Calculated properties

GeW6O18 in Amm2, #38 by r2SCAN+U -> volume 14.6 Å³/atom
BaRh2Bi2 in P21/m, #11 by r2SCAN+rVV10 -> resistivity times mean free path along worst axis 52.9 ×10⁻¹⁶ Ω m²
Y3CuAl5 in P-62m, #189 by r2SCAN -> nearest neighbours (Cu–Al) 2.71 Å, nearest neighbours (Al–Al) 2.74 Å, nearest neighbours (Y–Cu) 2.86 Å
LaRh2Sb2 in P4/nmm, #129 by r2SCAN -> electrons per atom (filled shells, La 5d) 2.2, band centre from the Fermi level (filled shells, La 5d) -2.45 eV, electrons per atom (filled shells, La 4f) 0.2, band centre from the Fermi level (filled shells, La 4f) -1.77 eV, electrons per atom (filled shells, Rh 4d) 8.5, band centre from the Fermi level (filled shells, Rh 4d) -2.70 eV
La2Cu2In in Cmmm by r2SCAN -> formation energy -0.38 eV/atom
CsRb2Te2 in Cmcm by r2SCAN+rVV10 -> states at Fermi level with spin-orbit coupling 0.07 per eV per atom
RbMn(SeO4)2 in P-1, #2 by r2SCAN -> magnetic moment 0.00 μB/atom
TaNbFe2 in Fm-3m, #225 by r2SCAN + spin-orbit coupling -> orbital moments (spins along a, Nb) -0.026 μB, orbital moments (spins along a, Fe) 0.038 μB
Ir2CrGa in P4/mmm by r2SCAN -> permittivity at 633 nm (ε1) 1.8, permittivity at 633 nm (ε2) 24
C14H10O2N4 in P-1 by HSE06 -> computed band gap 3.98 eV
Cr2As in P4/nmm, #129 by r2SCAN -> reflectance (450 nm) 42 %, reflectance (550 nm) 44 %, reflectance (633 nm) 40 %, reflectance (650 nm) 40 %
MgZnSn in P63mc, #186 by HSE06 -> computed band gap 0.00 eV